First-principles data

Calculations on In substituting for Ca in CaAgRhH6 (F-43m) (1 in 8) with MACE-MPA-0 (machine-learned potential) yield an energy of substitution of 2.74 eV.

Calculations on the point defect Sn_Co in RhCo₈S₈ (No. 139) (1 of 16 replaced) with SevenNet-0 (machine-learned potential) yield an energy of substitution of 1.82 eV.

With HSE06, we obtain for In substituting for Cd (next to 4 Te) in Cd4ZnSeTe4 (I-4m2) (1 in 20) (remark: doubtful: it includes the strain energy of another functional's geometry) an energy of substitution of 1.28 eV.

With HSE06, we obtain for the point defect Sb_Sn (7-fold site) in Pd₂NiSn₄ (No. 166) (1 of 16 replaced) an energy of substitution of 0.15 eV.

Calculations on the point defect Zn_Ga (next to 1 Au and 2 Ga) in Sc₃Au₂Ga₄ (No. 12) (1 of 16 replaced) with HSE06 yield an energy of substitution of 0.20 eV.

Calculations on Ga substituting for Zn (3-fold site) in Sr2PdZn5 (P21/m) (1 in 20) with optB88-vdW (remark: doubtful: it includes the strain energy of another functional's geometry) yield an energy of substitution of -0.22 eV.

Calculations on the point defect Ge_P (site 1 of 2) in MgSb₂P₂O₁₀ (No. 1) (1 of 6 replaced) with r²SCAN yield an energy of substitution of 3.44 eV.

Calculations on the point defect Zn_Cu in θ-CuGa₂ (1 of 8 replaced) with LDA (remark: doubtful: it includes the strain energy of another functional's geometry) yield an energy of substitution of 0.49 eV.

With PBEsol, we obtain for the point defect Bi_S in LaCu₃S₃ (No. 148) (1 of 12 replaced) an energy of substitution of 3.03 eV.

With r²SCAN, we obtain for the point defect Na_Si (site 2 of 2) in dipalladium silicide (No. 157) (1 of 9 replaced) an energy of substitution of 1.65 eV.

With LDA, we obtain for Zn substituting for Mg in MgZr2In (P4/mmm) (1 in 8) (remark: doubtful: it includes the strain energy of another functional's geometry) an energy of substitution of -0.31 eV.

Calculations on Ag substituting for Na in Na2LiAu3 (P63/mmc) (1 in 12) with HSE06 yield an energy of substitution of 0.54 eV.

Calculations on the point defect Cd_Mg in MgLaPd₄In₂ (No. 166) (1 of 4 replaced) with HSE06 yield an energy of substitution of 0.80 eV.

Calculations on the point defect Ba_La (next to 10 Ge and 2 Pt) in La₂PtGe₃ (No. 25) (1 of 8 replaced) with r2SCAN+SOC (remark: doubtful: it includes the strain energy of another functional's geometry) yield an energy of substitution of 1.01 eV.

With WC, we obtain for the point defect Mg_Sn in cubic barium metastannate (No. 221) (1 of 8 replaced) (remark: doubtful: it includes the strain energy of another functional's geometry) an energy of substitution of 0.71 eV.

With optB88-vdW, we obtain for Cl substituting for S (site 1 of 3) in NbW3S3Se5 (P3m1) (1 in 9) (remark: doubtful: it includes the strain energy of another functional's geometry) an energy of substitution of 1.03 eV.